Calculated properties

| Crystal | System | Method | Remark | Result |
|---|---|---|---|---|
| amorphous Ga2O3 | O atom (neighbours Ga at 1.76 Å (which has 4 O), Ga at 1.81 Å (4 O); 2.56 Å from the defect) at an O vacancy holding one H (charge -1; as H on metal; the missing O was bonded to 3 Ga; nearest metals Ga at 1.5 Å, Ga at 1.7 Å, Ga at 2.2 Å, Ga at 2.9 Å and Ga at 3.4 Å) | r2SCAN | such values missed their lab check; a learned potential made the glass; metals trap two of the electrons, and in HSE06 such forms are almost never as stable as charge +1; includes a lasting rearrangement of the glass | ¹⁷O C_Q -5.42 MHz; asymmetry parameter η of the electric field gradient tensor 0.75 |
| amorphous InGaZnO4 | O atom (bonded to 1 In, 1 Ga and 1 Zn; to 1 In and 2 Ga without the defect; 1.50 Å from the defect) at interstitial H (charge -1; as a hydroxyl; nearest metals Ga at 2.2 Å, Ga at 2.5 Å, Ga at 2.7 Å, Zn at 2.8 Å and In at 3.0 Å) | LAK on r²SCAN geometries | such values missed their lab check; a learned potential made the glass; metals trap two of the electrons, and in HSE06 such forms are almost never as stable as charge +1; includes a lasting rearrangement of the glass | ¹⁷O C_Q 3.43 MHz |
| amorphous oxide of In and Zn in the atomic ratio 1:3 | O atom (bonded to 3 In and 1 Zn; 3.97 Å from the defect) at interstitial H (charge -1; as H on metal; nearest metals Zn at 1.6 Å, Zn at 1.7 Å, In at 2.7 Å, Zn at 2.7 Å and In at 2.8 Å) | LAK on r²SCAN geometries | such values missed their lab check; a learned potential made the glass; usually not the lowest form at this charge | ¹⁷O C_Q 3.54 MHz |
| amorphous oxide with a metal composition of In:Ga:Zn = 10:1:1 | O atom (bonded to 3 In and 1 Zn at 1.89 to 2.21 Å), quenched structure 4, no defects | HSE06 on r²SCAN geometries | such values missed their lab check; a learned potential made the glass | ¹⁷O C_Q -0.58 MHz |
| amorphous oxide with a metal composition of In:Ga:Zn = 1:1:2 | O atom (neighbours Ga at 1.86 Å (which has 4 O), Zn at 1.93 Å (4 O), Zn at 1.98 Å (4 O), Zn at 2.27 Å (4 O); 2.73 Å from the defect) at an O vacancy (charge 0; the missing O was bonded to 1 Ga and 2 Zn; nearest metals Ga at 1.5 Å, Zn at 1.6 Å, Zn at 1.7 Å, Zn at 3.2 Å and Ga at 3.3 Å) | r2SCAN | such values missed their lab check; a learned potential made the glass | ¹⁷O C_Q -2.54 MHz; asymmetry parameter η of the electric field gradient tensor 0.27 |
| amorphous oxide with a metal composition of In:Ga:Zn = 5:1:6 | O atom (bonded to 1 In and 3 Zn; 3.05 Å from the defect) at interstitial H (charge +1; as a hydroxyl; nearest metals Zn at 2.5 Å, Zn at 2.6 Å, In at 2.7 Å, In at 3.0 Å and Zn at 3.3 Å) | r2SCAN | such values missed their lab check; a learned potential made the glass; the sign means little, as η is near 1 | ¹⁷O C_Q 1.21 MHz; asymmetry parameter η of the electric field gradient tensor 0.96 |
| amorphous oxide with a metal composition of In:Ga:Zn = 4:2:3 | O atom (bonded to 1 In, 1 Ga and 2 Zn; 3.56 Å from the defect) at interstitial H (charge -1; as a hydroxyl; nearest metals Ga at 2.4 Å, Zn at 2.6 Å, Zn at 2.8 Å, In at 2.9 Å and Ga at 3.0 Å) | r2SCAN | such values missed their lab check; a learned potential made the glass; metals trap two of the electrons, and in HSE06 such forms are almost never as stable as charge +1 | ¹⁷O C_Q 3.34 MHz; asymmetry parameter η of the electric field gradient tensor 0.33 |
| amorphous In-Ga-Zn oxide (In:Ga:Zn = 1:3:2) | O atom (bonded to 2 Ga and 1 Zn; 3.84 Å from the defect) at an O vacancy holding two H (charge 0; as two H on metals; the missing O was bonded to 2 In and 1 Ga; nearest metals In at 1.8 Å, Ga at 1.8 Å, In at 2.3 Å, Ga at 3.1 Å and Ga at 3.2 Å) | HSE06 on r²SCAN geometries | such values missed their lab check; a learned potential made the glass | ¹⁷O C_Q 5.60 MHz |
| amorphous In2O3 | O atom (bonded to 4 In at 2.05 to 2.31 Å), quenched structure 3, no defects | r²SCAN with semicore states | such values missed their lab check; a learned potential made the glass | ¹⁷O C_Q 2.35 MHz |
| amorphous In-Ga-Zn oxide (In:Ga:Zn = 3:2:1) | O atom (bonded to 2 In, 1 Ga and 1 Zn; 2.61 Å from the defect) at an O vacancy holding one H (charge -1; as H on metal; the missing O was bonded to 3 In and 1 Ga; nearest metals Ga at 2.0 Å, In at 2.3 Å, In at 2.3 Å, In at 2.8 Å and Zn at 3.5 Å) | HSE06 on r²SCAN geometries | such values missed their lab check; a learned potential made the glass; it may ionize in a larger cell; metals trap two of the electrons, and in HSE06 such forms are almost never as stable as charge +1; includes a lasting rearrangement of the glass | ¹⁷O C_Q -3.19 MHz |
| amorphous In-Ga-Zn oxide (In:Ga:Zn = 1:2:1) | O atom (bonded to 1 In and 2 Ga at 1.80 to 2.11 Å), defect-free, quenched sample 3 | r2SCAN | such values missed their lab check; a learned potential made the glass | ¹⁷O C_Q 4.72 MHz; asymmetry parameter η of the electric field gradient tensor 0.69 |
| amorphous oxide of In and Ga in the atomic ratio 3:1 | O atom (neighbours Ga at 1.84 Å (which has 3 O), Ga at 1.95 Å (4 O), In at 2.20 Å (6 O); 2.4 Å from the defect) at an O vacancy holding one H (charge +1; as H on metal; the missing O was bonded to 1 In and 2 Ga; nearest metals Ga at 1.8 Å, Ga at 2.2 Å, In at 2.3 Å, In at 3.2 Å and Ga at 3.2 Å) | HSE06 on r²SCAN geometries | such values missed their lab check; a learned potential made the glass | ¹⁷O C_Q 4.34 MHz; asymmetry parameter η of the electric field gradient tensor 0.57 |
| amorphous oxide with a metal composition of In:Ga:Zn = 2:2:1 | O atom (bonded to 3 In and 1 Ga at 1.87 to 2.41 Å), quenched structure 8, no defects | r2SCAN | such values missed their lab check; a learned potential made the glass | ¹⁷O C_Q 2.42 MHz; asymmetry parameter η of the electric field gradient tensor 0.81 |
| amorphous oxide of In and Zn in the atomic ratio 1:1 | O atom (bonded to 1 In and 3 Zn; 3.01 Å from the defect) at an O vacancy (charge +2; the missing O was bonded to 3 In and 1 Zn; nearest metals Zn at 2.1 Å, In at 2.4 Å, In at 2.6 Å, In at 2.7 Å and Zn at 2.8 Å) | HSE06 on r²SCAN geometries | such values missed their lab check; a learned potential made the glass | ¹⁷O C_Q 4.20 MHz |
| amorphous oxide of In and Ga in the atomic ratio 1:1 | O atom (bonded to 1 In and 3 Ga at 1.92 to 2.19 Å), quenched structure 1, no defects | HSE06 on r²SCAN geometries | such values missed their lab check; a learned potential made the glass; the sign means little, as η is near 1 | ¹⁷O C_Q 1.59 MHz |
| amorphous oxide with a metal composition of In:Ga:Zn = 2:1:1 | O atom (bonded to 1 In, 1 Ga and 1 Zn; 3.75 Å from the defect) at an O vacancy (charge +2; the missing O was bonded to 2 In, 1 Ga and 1 Zn; nearest metals In at 2.1 Å, Zn at 2.4 Å, Ga at 2.4 Å, In at 2.7 Å and In at 3.5 Å) | LAK on r²SCAN geometries | such values missed their lab check; a learned potential made the glass; the structure isn't a minimum in HSE06 | ¹⁷O C_Q 4.55 MHz |
| amorphous oxide with a metal composition of In:Ga:Zn = 4:1:1 | O atom (bonded to 2 In and 1 Zn at 1.92 to 2.09 Å), quenched structure 2, no defects | r²SCAN with semicore states | such values missed their lab check; a learned potential made the glass | ¹⁷O C_Q 4.24 MHz |
| amorphous oxide with a metal composition of In:Ga:Zn = 3:1:2 | O atom (bonded to 1 In, 1 Ga and 2 Zn at 1.87 to 2.32 Å), quenched structure 5, no defects | r²SCAN with semicore states | such values missed their lab check; a learned potential made the glass; the sign means little, as η is near 1 | ¹⁷O C_Q 2.19 MHz |
| amorphous Ga-Zn oxide (Ga:Zn = 1:5) | O atom (bonded to 2 Ga and 2 Zn at 1.90 to 2.15 Å), defect-free, quenched sample 1 | HSE06 on r²SCAN geometries | such values missed their lab check; a learned potential made the glass; the sign means little, as η is near 1 | ¹⁷O C_Q -2.88 MHz |